We ran r²SCAN on r²SCAN+rVV10 geometries on a surface Mo atom (bonded to 10 Mo, and to C of the adsorbate; level with the adsorbate-free surface's top heavy atom; one of 2 alike) beside reacted GaEt3 (split into C4H10Ga (on Mo) and C2H5 (on Mo)) on clean Mo(110) (surface coverage 0.89 nm⁻²) (remark: other products may be lower) and found that its Bader charge of Mo (ground state) is 0.10 e and its Bader charge of Mo (with the core hole, counting its charge) is -0.33 e.